Computed values

We ran r²SCAN+rVV10 on Ag_2/C54-TiSi2(001) (bare) (minimum-energy geometry found, adsorbate–surface reaction allowed) (remark: may include a change of the surface itself; it reacts with the surface, and a lower structure may well be missing; the thin slab distorts; the surface is metastable, as it has a lower form) and found that its shortest Ag-Ag internuclear distance in the cluster is 2.87 Å, its shortest distance to a surface Si atom is 2.46 Å, its net Bader charge of the cluster is -0.66 e, its cluster net spin magnetic moment from Hirshfeld analysis is 0.0 Bohr magnetons and its metal–support adhesion energy of the whole cluster, with the free cluster held in its adsorbed shape (positive if bound) is 4.07 eV.
When a 3-atom Ag nanocluster on the (101) face of α-cristobalite SiO2 carrying 2.4 Me3SiO groups/nm² and 2.4 OH groups/nm² (most stable horizontal arrangement) is calculated with r²SCAN+rVV10 (remark: may include a change of the surface itself; an atom lies within the surface; the flat form isn't level), the shortest Ag-Ag internuclear distance in the cluster is 2.56 Å, the shortest distance to a surface H atom is 2.16 Å, the net Bader charge of the cluster is 0.09 e, the cluster net spin magnetic moment from Hirshfeld analysis is 0.7 Bohr magnetons and the metal–support adhesion energy of the whole cluster, with the free cluster held in its adsorbed shape (positive if bound) is 1.25 eV.